α-AlF3(01-12), six-coordinated site, ligand transfer F* + GaCl3 → Cl* + GaFCl2, which hands Cl to a top Al atom (originally bonded to 6 F), surface unit cell of 1.92 nm² by r²SCAN+rVV10 → Cl-Al distance at the transition state (a bond that the reaction forms) 2.52 Å, Ga-F distance at the transition state (a bond that the reaction forms) 1.75 Å, Ga-Cl distance at the transition state (a bond that the reaction breaks) 2.92 Å, F-Al distance at the transition state (a bond that the reaction breaks) 3.88 Å, lower bound on the transition state's imaginary frequency 40 cm-1